At the r²SCAN level, Ca3Al2Ge4O14 (space group P321) (remark: without LO-TO splitting) shows a highest zone-center phonon frequency of 909 cm-1.
According to HSE06, LiSr$_3$TaO$_6$ (space group R-3c, No. 167) (remark: without LO-TO splitting) has a highest zone-center phonon frequency of 761 cm-1.